First-principles data

amorphous In-Zn oxide (In:Zn = 1:1), metal atom (of those within 4 Å) whose 1s level changes most at interstitial H (charge +1) by r²SCAN (remark: such values missed their lab check, which had only other elements; a learned potential made the glass; some sites include a lasting rearrangement of the glass) → ¹¹⁵In C_Q magnitude (mean of 14 In sites) 205 MHz, smallest absolute ¹¹⁵In quadrupole coupling constant C_Q among 14 sites where the atom is In 55 MHz, maximum magnitude of the ¹¹⁵In quadrupolar coupling constant C_Q over 14 In sites 323 MHz, spread (1 s.d.) in the absolute value of the nuclear quadrupole coupling constant C_Q of ¹¹⁵In among 14 sites where the atom is indium 83 MHz, mean absolute ¹¹⁵In NQCC (C_Q) for the 5 sites with 5 O in the first coordination shell 244 MHz, mean absolute ¹¹⁵In NQCC (C_Q) for the 8 sites with 6 O in the first coordination shell 174 MHz